Within HSE, a Ni substitutional in c-Si (in its lowest form at each charge) (remark: the spin is unsure) is found to have a formation energy change ΔE_form at the VBM for defect charge -1 and a -1.5% hydrostatic change in cell volume of -72 meV, a formation energy change ΔE_form at the VBM for defect charge -1 and a +1.5% hydrostatic change in cell volume of 63 meV, a formation energy shift for q = -1 at EF = EV under -2% in-plane biaxial strain on (001), energetically preferred orientation of -420 meV, a formation energy shift for q = -1 at EF = EV under +2% in-plane biaxial strain on (001), energetically preferred orientation of -307 meV, a strain-induced shift in formation energy for the lowest-energy defect orientation, uniaxial stress along [110], -1% strain, q = -1, EF = E_VBM of -155 meV and a strain-induced shift in formation energy for the lowest-energy defect orientation, uniaxial stress along [110], +1% strain, q = -1, EF = E_VBM of -110 meV. Cl on O's site next to interstitial H in Cu2O (space group Pn-3m) (in its lowest form at each charge) was studied in HSE (remark: the supercell may bias an open shell's anisotropy; not checked against measurements), where its formation energy change ΔE_form at the VBM for defect charge -1 and a -1.5% hydrostatic change in cell volume equals 5 meV, its formation energy shift for q = -1 at EF = EV under -2% in-plane biaxial strain on (001), energetically preferred orientation equals -81 meV, its strain-induced shift in formation energy for the lowest-energy defect orientation, uniaxial stress along [110], -1% strain, q = -1, EF = E_VBM equals -74 meV and its strain-induced shift in formation energy for the lowest-energy defect orientation, uniaxial stress along [110], +1% strain, q = -1, EF = E_VBM equals -59 meV. Interstitial O in α-Al2O3 (space group #167) (in its lowest form at each charge) was studied in HSE (remark: the supercell may bias an open shell's anisotropy; not checked against measurements), where its formation energy change ΔE_form at the VBM for defect charge +1 and a -1.5% hydrostatic change in cell volume equals 244 meV, its formation energy change ΔE_form at the VBM for defect charge +1 and a +1.5% hydrostatic change in cell volume equals -239 meV, its formation energy at -2% (001) biaxial strain relative to the unstrained crystal, charge state +1, Fermi level at the valence band maximum equals 585 meV, its formation energy at +2% (001) biaxial strain relative to the unstrained crystal, charge state +1, Fermi level at the valence band maximum equals -349 meV, its strain-induced shift in formation energy for the lowest-energy defect orientation, uniaxial stress along [100], -1% strain, q = +1, EF = E_VBM equals 76 meV and its strain-induced shift in formation energy for the lowest-energy defect orientation, uniaxial stress along [100], +1% strain, q = +1, EF = E_VBM equals -110 meV. Ag in an interstitial position in β-Si3N4 (space group #176) (in its lowest form at each charge) was studied in HSE (remark: not checked against measurements), where its formation energy change ΔE_form at the VBM for defect charge +1 and a -1.5% hydrostatic change in cell volume equals 99 meV, its formation energy change ΔE_form at the VBM for defect charge +1 and a +1.5% hydrostatic change in cell volume equals -96 meV, its formation energy at -2% (001) biaxial strain relative to the unstrained crystal, charge state +1, Fermi level at the valence band maximum equals 367 meV, its formation energy at +2% (001) biaxial strain relative to the unstrained crystal, charge state +1, Fermi level at the valence band maximum equals -303 meV, its strain-induced shift in formation energy for the lowest-energy defect orientation, uniaxial stress along [100], -1% strain, q = +1, EF = E_VBM equals 55 meV and its strain-induced shift in formation energy for the lowest-energy defect orientation, uniaxial stress along [100], +1% strain, q = +1, EF = E_VBM equals -42 meV. Within HSE, Mn replacing In in c-In2O3 (in its lowest form at each charge) (remark: the supercell may bias an open shell's anisotropy; not checked against measurements) is found to have a ΔEf (q = 0) at a hydrostatic volume change ΔV/V0 = -1.5% of -97 meV, a ΔEf (q = 0) at a hydrostatic volume change ΔV/V0 = +1.5% of 90 meV, an E_f(ε) − E_f(0) for charge state q = 0, biaxial strain ε = -2% in the (001) plane, most favorable orientation of -151 meV, an E_f(ε) − E_f(0) for charge state q = 0, biaxial strain ε = +2% in the (001) plane, most favorable orientation of 88 meV, a change in defect formation energy at -1% strain under uniaxial stress along [110] for charge state 0, most favorable orientation of -72 meV and a change in defect formation energy at +1% strain under uniaxial stress along [110] for charge state 0, most favorable orientation of -27 meV. Within HSE, Re replacing Al in w-AlN (in its lowest form at each charge) (remark: not checked against measurements) is found to have a ΔEf (q = 0) at a hydrostatic volume change ΔV/V0 = -1.5% of 81 meV, a ΔEf (q = 0) at a hydrostatic volume change ΔV/V0 = +1.5% of -78 meV, a strain-induced shift in formation energy under -2% in-plane biaxial strain on (001), charge state q = 0 of 339 meV, a strain-induced shift in formation energy under +2% in-plane biaxial strain on (001), charge state q = 0 of -310 meV, a change in defect formation energy at -1% strain under uniaxial stress along [100] for charge state 0, most favorable orientation of 57 meV and a change in defect formation energy at +1% strain under uniaxial stress along [100] for charge state 0, most favorable orientation of -59 meV. Within HSE, a defect pair of a vacancy on the O sublattice and Mg replacing Si in α-quartz SiO2 (in its lowest form at each charge) (remark: not checked against measurements) is found to have a ΔEf (q = 0) at a hydrostatic volume change ΔV/V0 = -1.5% of 21 meV, a strain-induced shift in formation energy under -2% in-plane biaxial strain on (001), charge state q = 0 of 40 meV and a change in defect formation energy at -1% strain under uniaxial stress along [100] for charge state 0, most favorable orientation of 3 meV. Ni on Zr's site in monoclinic ZrO2 (space group P21/c) (in its lowest form at each charge) was studied in HSE (remark: the supercell may bias an open shell's anisotropy; not checked against measurements), where its formation energy change ΔE_form at the VBM for defect charge -1 and a -1.5% hydrostatic change in cell volume equals -41 meV, its formation energy change ΔE_form at the VBM for defect charge -1 and a +1.5% hydrostatic change in cell volume equals 57 meV, its formation energy at -2% (001) biaxial strain relative to the unstrained crystal, charge state -1, Fermi level at the valence band maximum equals -146 meV, its formation energy at +2% (001) biaxial strain relative to the unstrained crystal, charge state -1, Fermi level at the valence band maximum equals 81 meV, its ΔEf (q = -1, EF = E_VBM) at -1% strain under uniaxial stress along [100] equals 20 meV and its ΔEf (q = -1, EF = E_VBM) at +1% strain under uniaxial stress along [100] equals -18 meV. Au in an interstitial position in monoclinic HfO2 (space group #14) (in its lowest form at each charge) was studied in HSE (remark: not checked against measurements), where its formation energy change ΔE_form at the VBM for defect charge +1 and a -1.5% hydrostatic change in cell volume equals 222 meV, its formation energy change ΔE_form at the VBM for defect charge +1 and a +1.5% hydrostatic change in cell volume equals -234 meV, its formation energy at -2% (001) biaxial strain relative to the unstrained crystal, charge state +1, Fermi level at the valence band maximum equals 422 meV, its formation energy at +2% (001) biaxial strain relative to the unstrained crystal, charge state +1, Fermi level at the valence band maximum equals -442 meV, its ΔEf (q = +1, EF = E_VBM) at -1% strain under uniaxial stress along [100] equals 41 meV and its ΔEf (q = +1, EF = E_VBM) at +1% strain under uniaxial stress along [100] equals -42 meV. Ti replacing Ga in zinc-blende GaAs (space group #216) (in its lowest form at each charge) was studied in HSE, where its formation energy change ΔE_form at the VBM for defect charge -1 and a -1.5% hydrostatic change in cell volume equals 56 meV, its formation energy change ΔE_form at the VBM for defect charge -1 and a +1.5% hydrostatic change in cell volume equals -55 meV, its formation energy shift for q = -1 at EF = EV under -2% in-plane biaxial strain on (001), energetically preferred orientation equals -12 meV, its strain-induced shift in formation energy for the lowest-energy defect orientation, uniaxial stress along [110], -1% strain, q = -1, EF = E_VBM equals -41 meV and its strain-induced shift in formation energy for the lowest-energy defect orientation, uniaxial stress along [110], +1% strain, q = -1, EF = E_VBM equals -56 meV. Ru on Mo's site in Mo (space group Im-3m) was studied in GGA-PBEsol (remark: a doubtful electronic state; this method missed its lab check), where its change in defect formation energy at -1.5% volumetric strain under hydrostatic deformation equals -49 meV, its change in defect formation energy at +1.5% volumetric strain under hydrostatic deformation equals 47 meV, its formation energy relative to the unstrained crystal at -2% biaxial strain in the (110) plane equals -76 meV, its formation energy relative to the unstrained crystal at +2% biaxial strain in the (110) plane equals 62 meV, its strain-induced shift in formation energy, uniaxial stress along [100], ε = -1% equals -18 meV and its strain-induced shift in formation energy, uniaxial stress along [100], ε = +1% equals 13 meV. Within HSE, a defect pair of F in an interstitial position and As replacing Si in 4H-SiC (space group #186) (in its lowest form at each charge) (remark: not checked against measurements) is found to have a ΔEf (q = 0) at a hydrostatic volume change ΔV/V0 = -1.5% of 228 meV, a ΔEf (q = 0) at a hydrostatic volume change ΔV/V0 = +1.5% of -220 meV, a strain-induced shift in formation energy under -2% in-plane biaxial strain on (001), charge state q = 0 of 528 meV, a strain-induced shift in formation energy under +2% in-plane biaxial strain on (001), charge state q = 0 of -506 meV, a change in defect formation energy at -1% strain under uniaxial stress along [100] for charge state 0, most favorable orientation of 95 meV and a change in defect formation energy at +1% strain under uniaxial stress along [100] for charge state 0, most favorable orientation of -105 meV. Within HSE, a defect pair of F replacing O and Al replacing Hf in ordered Hf0.5Zr0.5O2 (space group #7) (an ordered alloy, in its lowest form at each charge) (remark: not checked against measurements) is found to have a formation energy change ΔE_form at the VBM for defect charge -2 and a -1.5% hydrostatic change in cell volume of 60 meV, a formation energy change ΔE_form at the VBM for defect charge -2 and a +1.5% hydrostatic change in cell volume of -70 meV, a formation energy at -2% (001) biaxial strain relative to the unstrained crystal, charge state -2, Fermi level at the valence band maximum of -166 meV, a formation energy at +2% (001) biaxial strain relative to the unstrained crystal, charge state -2, Fermi level at the valence band maximum of -76 meV, a ΔEf (q = -2, EF = E_VBM) at -1% strain under uniaxial stress along [100] of -30 meV and a ΔEf (q = -2, EF = E_VBM) at +1% strain under uniaxial stress along [100] of 7 meV. A vacancy of S in zinc-blende ZnS (space group F-43m) (in its lowest form at each charge) was studied in HSE (remark: not checked against measurements), where its ΔEf (q = 0) at a hydrostatic volume change ΔV/V0 = -1.5% equals -138 meV, its ΔEf (q = 0) at a hydrostatic volume change ΔV/V0 = +1.5% equals 119 meV, its E_f(ε) − E_f(0) for charge state q = 0, biaxial strain ε = -2% in the (001) plane, most favorable orientation equals -163 meV, its E_f(ε) − E_f(0) for charge state q = 0, biaxial strain ε = +2% in the (001) plane, most favorable orientation equals 120 meV, its change in defect formation energy at -1% strain under uniaxial stress along [110] for charge state 0, most favorable orientation equals -58 meV and its change in defect formation energy at +1% strain under uniaxial stress along [110] for charge state 0, most favorable orientation equals 12 meV. Within HSE, Ge replacing Hf in zircon-type HfSiO4 (in its lowest form at each charge) (remark: not checked against measurements) is found to have a ΔEf (q = 0) at a hydrostatic volume change ΔV/V0 = -1.5% of -196 meV, a ΔEf (q = 0) at a hydrostatic volume change ΔV/V0 = +1.5% of 176 meV, a strain-induced shift in formation energy under -2% in-plane biaxial strain on (001), charge state q = 0 of -690 meV, a strain-induced shift in formation energy under +2% in-plane biaxial strain on (001), charge state q = 0 of 546 meV, a change in defect formation energy at -1% strain under uniaxial stress along [100] for charge state 0, most favorable orientation of -175 meV and a change in defect formation energy at +1% strain under uniaxial stress along [100] for charge state 0, most favorable orientation of 126 meV. Cu on Ga's site in wurtzite GaN (space group P63mc) (in its lowest form at each charge) was studied in HSE (remark: not checked against measurements), where its formation energy change ΔE_form at the VBM for defect charge +1 and a -1.5% hydrostatic change in cell volume equals 11 meV, its formation energy change ΔE_form at the VBM for defect charge +1 and a +1.5% hydrostatic change in cell volume equals -13 meV, its formation energy at -2% (001) biaxial strain relative to the unstrained crystal, charge state +1, Fermi level at the valence band maximum equals 67 meV, its formation energy at +2% (001) biaxial strain relative to the unstrained crystal, charge state +1, Fermi level at the valence band maximum equals 40 meV, its strain-induced shift in formation energy for the lowest-energy defect orientation, uniaxial stress along [100], -1% strain, q = +1, EF = E_VBM equals 50 meV and its strain-induced shift in formation energy for the lowest-energy defect orientation, uniaxial stress along [100], +1% strain, q = +1, EF = E_VBM equals 21 meV. A Ti substitutional in Nb (space group #229) was studied in GGA-PBEsol (remark: this method makes the host too soft in shear; a doubtful electronic state; this method missed its lab check), where its change in defect formation energy at -1.5% volumetric strain under hydrostatic deformation equals -20 meV, its change in defect formation energy at +1.5% volumetric strain under hydrostatic deformation equals 17 meV, its formation energy relative to the unstrained crystal at -2% biaxial strain in the (110) plane equals -9 meV, its formation energy relative to the unstrained crystal at +2% biaxial strain in the (110) plane equals 19 meV, its strain-induced shift in formation energy, uniaxial stress along [100], ε = -1% equals -4 meV and its strain-induced shift in formation energy, uniaxial stress along [100], ε = +1% equals 3 meV. Zr on Co's site in B20 CoSi (space group P213) was studied in GGA-PBEsol (remark: not checked against measurements), where its change in defect formation energy at -1.5% volumetric strain under hydrostatic deformation equals 383 meV, its change in defect formation energy at +1.5% volumetric strain under hydrostatic deformation equals -371 meV, its formation energy relative to the unstrained crystal at -2% biaxial strain in the (001) plane equals 635 meV, its formation energy relative to the unstrained crystal at +2% biaxial strain in the (001) plane equals -586 meV, its strain-induced shift in formation energy, uniaxial stress along [100], ε = -1% equals 111 meV and its strain-induced shift in formation energy, uniaxial stress along [100], ε = +1% equals -108 meV. A defect pair of a vacancy on the O sublattice and a vacancy on the Ge sublattice in quartz-type GeO2 (in its lowest form at each charge) was studied in HSE (remark: the supercell may bias an open shell's anisotropy; not checked against measurements), where its formation energy change ΔE_form at the VBM for defect charge +1 and a -1.5% hydrostatic change in cell volume equals -64 meV, its formation energy change ΔE_form at the VBM for defect charge +1 and a +1.5% hydrostatic change in cell volume equals 59 meV, its formation energy at -2% (001) biaxial strain relative to the unstrained crystal, charge state +1, Fermi level at the valence band maximum equals -214 meV, its formation energy at +2% (001) biaxial strain relative to the unstrained crystal, charge state +1, Fermi level at the valence band maximum equals 206 meV, its strain-induced shift in formation energy for the lowest-energy defect orientation, uniaxial stress along [100], -1% strain, q = +1, EF = E_VBM equals -151 meV and its strain-induced shift in formation energy for the lowest-energy defect orientation, uniaxial stress along [100], +1% strain, q = +1, EF = E_VBM equals -42 meV. N replacing O in rock-salt MgO (in its lowest form at each charge) was studied in HSE (remark: the supercell may bias an open shell's anisotropy; not checked against measurements), where its formation energy change ΔE_form at the VBM for defect charge +1 and a -1.5% hydrostatic change in cell volume equals 69 meV, its formation energy change ΔE_form at the VBM for defect charge +1 and a +1.5% hydrostatic change in cell volume equals -68 meV, its formation energy shift for q = +1 at EF = EV under -2% in-plane biaxial strain on (001), energetically preferred orientation equals 171 meV, its formation energy shift for q = +1 at EF = EV under +2% in-plane biaxial strain on (001), energetically preferred orientation equals -109 meV, its strain-induced shift in formation energy for the lowest-energy defect orientation, uniaxial stress along [110], -1% strain, q = +1, EF = E_VBM equals 31 meV and its strain-induced shift in formation energy for the lowest-energy defect orientation, uniaxial stress along [110], +1% strain, q = +1, EF = E_VBM equals -9 meV. An Au substitutional in diamond (C) (in its lowest form at each charge) was studied in HSE (remark: the spin is unsure), where its formation energy change ΔE_form at the VBM for defect charge +1 and a -1.5% hydrostatic change in cell volume equals 658 meV, its formation energy change ΔE_form at the VBM for defect charge +1 and a +1.5% hydrostatic change in cell volume equals -640 meV, its formation energy shift for q = +1 at EF = EV under -2% in-plane biaxial strain on (001), energetically preferred orientation equals 1620 meV, its formation energy shift for q = +1 at EF = EV under +2% in-plane biaxial strain on (001), energetically preferred orientation equals -1394 meV, its strain-induced shift in formation energy for the lowest-energy defect orientation, uniaxial stress along [110], -1% strain, q = +1, EF = E_VBM equals 362 meV and its strain-induced shift in formation energy for the lowest-energy defect orientation, uniaxial stress along [110], +1% strain, q = +1, EF = E_VBM equals -361 meV. Y replacing La in A-La2O3 (in its lowest form at each charge) was studied in HSE (remark: not checked against measurements), where its ΔEf (q = 0) at a hydrostatic volume change ΔV/V0 = -1.5% equals -79 meV, its ΔEf (q = 0) at a hydrostatic volume change ΔV/V0 = +1.5% equals 75 meV, its strain-induced shift in formation energy under -2% in-plane biaxial strain on (001), charge state q = 0 equals -163 meV, its strain-induced shift in formation energy under +2% in-plane biaxial strain on (001), charge state q = 0 equals 126 meV, its change in defect formation energy at -1% strain under uniaxial stress along [100] for charge state 0, most favorable orientation equals -18 meV and its change in defect formation energy at +1% strain under uniaxial stress along [100] for charge state 0, most favorable orientation equals 9 meV. Within HSE, a defect pair of interstitial O and a Ga-on-Zn antisite defect in ZnGaInO4 (space group #10) (with its cations ordered, in its lowest form at each charge) (remark: not checked against measurements) is found to have a formation energy change ΔE_form at the VBM for defect charge -1 and a -1.5% hydrostatic change in cell volume of 146 meV, a formation energy change ΔE_form at the VBM for defect charge -1 and a +1.5% hydrostatic change in cell volume of -155 meV, a formation energy at -2% (001) biaxial strain relative to the unstrained crystal, charge state -1, Fermi level at the valence band maximum of 566 meV, a formation energy at +2% (001) biaxial strain relative to the unstrained crystal, charge state -1, Fermi level at the valence band maximum of -570 meV, a ΔEf (q = -1, EF = E_VBM) at -1% strain under uniaxial stress along [100] of 81 meV and a ΔEf (q = -1, EF = E_VBM) at +1% strain under uniaxial stress along [100] of -75 meV. F on O's site next to a vacancy of Ga in β-Ga2O3 (space group C2/m) (in its lowest form at each charge) was studied in HSE (remark: the supercell may bias an open shell's anisotropy; not checked against measurements), where its ΔEf (q = 0) at a hydrostatic volume change ΔV/V0 = -1.5% equals -22 meV, its ΔEf (q = 0) at a hydrostatic volume change ΔV/V0 = +1.5% equals 6 meV, its strain-induced shift in formation energy under -2% in-plane biaxial strain on (001), charge state q = 0 equals -190 meV, its strain-induced shift in formation energy under +2% in-plane biaxial strain on (001), charge state q = 0 equals 148 meV, its ΔEf (q = 0) at -1% strain under uniaxial stress along [100] equals 26 meV and its ΔEf (q = 0) at +1% strain under uniaxial stress along [100] equals -25 meV.